Calculations on the gas-phase abstraction TiI4 + H → TiI3 + HI with ωB97X-D3(BJ) yield a Hirshfeld charge on the Ti in the first product of 0.28 e, a H-I distance (new bond in the second product) of 1.61 Å and a H-I Mayer bond order (new bond in the second product) of 0.99.